| crystal | symmetry | method | permittivity at 633 nm (ε1) | permittivity at 633 nm (ε2) |
|---|---|---|---|---|
| intermetallic La₂RhAgBi₄ | P4̄m2 | r2SCAN+rVV10 | -0.37 | 14 |
| CuSnSbS4 | Imma | DFT (r2SCAN) | 12 | 3.5 |
| HfTi3As2 | I4mm | DFT (r2SCAN) | -1.9 | 18 |
| intermetallic LaCu₂In₂ | I4/mmm | DFT (r2SCAN) | -4.8 | 15 |